Rb2SrSe2O8 (R-3m); mBEEF (remark: doubtful: it includes the strain energy of another functional's geometry); formation energy from the elements -1.79 eV per atom
GeSiO4 (P21/c); DFT (PBEsol); formation energy from the elements -2.23 eV per atom